Computed values

Compound; System; Functional; Remark; Lattice strain perpendicular to the (111) planes [%]
ZB GaAs; (111) plane strained biaxially by -3%; DFT (PBEsol); doubtful; 1.434